DFT results

crystal  system  functional  remark  result
the transition state for diffusion of P into the Si-terminated NbSi2(10-12) surface  1.0 P atoms/nm², between its most stable site on the surface and that up to 2.15 Å deep  rev-vdW-DF2  the saddle leads to a state with a displaced host atom  height of P above the clean surface's top atoms -1.41 Å; distance from P to the nearest Si 2.26 Å; distance from P to the nearest Nb 2.32 Å; Bader charge of P -1.24 e
transition state for diffusion of P into the Si-terminated C49-TiSi2(021) surface  axes a < c < b, 1.2 P atoms/nm², between its most stable site up to 2.37 Å deep and that 2.37 to 4.73 Å deep  rev-vdW-DF2  the real surface would probably be partly covered by its own adatoms; the saddle leads to a state with a displaced host atom  height of P above the clean surface's top atoms -5.70 Å; distance from P to the nearest Si 2.12 Å; distance from P to the nearest Ti 2.21 Å; Bader charge of P -1.75 e